{"formula": "tetragonal BaCa2SrTe8", "sg": "P422, tetragonal", "xc": "hybrid DFT (HSE06)", "electron band mass [m_e]": 0.38}